DFT results

Compound	Space group	Theory	Shear modulus μ [GPa]	E [GPa]
Ni3NaO6	C2/m	r²SCAN	43	109
SnGa4Sb2Te	I-4	r2SCAN+rVV10	31	76
AlAg3	R3	r²SCAN	38	101
YTe5	Cmcm	r2SCAN+D4	7	20
O3-CrNaO2	R-3m	r2SCAN+U	92	225
MnFe2Si	Fm-3m	r²SCAN	138	344
ZrS3	P21/m	r2SCAN+rVV10	26	65
Zn2Si2SbAs3	C2	r²SCAN	44	110